Computed values

Calculations on half-Heusler LiAlGe with PET-OMAD-S (machine-learned potential) yield a longitudinal speed of sound in a polycrystal of 5.925 km/s, a transverse speed of sound in a polycrystal of 3.623 km/s and an elastic Debye temperature of 457.8 K.